Simulation summary

| Crystal | System | Functional | Remark | Result |
|---|---|---|---|---|
| uncovered (0001) face of ruthenium | surface Ru atom (bonded to H and 9 Ru, and to Si of the adsorbate; 0.1 Å above the adsorbate-free surface's top heavy atom; one of 2 alike) beside reacted SiH3(NEt2) (split into C4H10NSi (on Ru) and 3 × H (on Ru)), 0.99 nm⁻² coverage | RPBE ΔSCF on r2SCAN+rVV10 geometries | its lab check passed, but had no case like this; other products may be lower | core-level Ru 3d5/2 binding energy (from the Fermi level, calibrated to one measured line) 279.64 eV; core-level Ru 3d5/2 binding-energy shift (relative to the substrate's own line) -0.35 eV |
| pristine RuAl (110) facet | surface Ru atom (bonded to 6 Al and 4 Ru, and to P of the adsorbate; 0.1 Å above the adsorbate-free surface's top heavy atom) beside intact adsorbed PCl3, 1.00 nm⁻² coverage | RPBE ΔSCF on r2SCAN+rVV10 geometries | its lab check passed, but had no case like this; its calibration, in a metal, may not carry over; at best metastable, as a reacted form is lower | core-level Ru 3d5/2 binding energy (from the Fermi level, calibrated to one measured line) 279.11 eV |